## tetragonal tantalum niobium tungsten carbide (TaNbWC₃) (I4mm)
revPBE results
DOS near E_F (about ±0.2 eV): 0.377 states/eV per atom